DFT results

When AgZn₂InTe₄ (I4̄, no. 82) (temperature: 300, carriers: electrons, doping: 19) is calculated with r2SCAN, the AMSET-calculated n-type mobility at 300 K along the axis with the second-highest mobility is 1034 cm²/(V s), the relative contribution of polar optical phonons to electron scattering in the pure crystal at 300 K is 98 %, the polar optical phonon scattering rate of electrons in the pure crystal at 300 K is 16.9 per ps, the μn from AMSET at 300 K and 10¹⁹ electrons/cm³ is 654 cm²/(V s), the electrical conductivity at an electron concentration of 10¹⁹ cm⁻³ and 300 K (AMSET) is 1048 S/cm and the n-type PF_max at 300 K (AMSET, best axis) is 7.1 μW/(cm K²).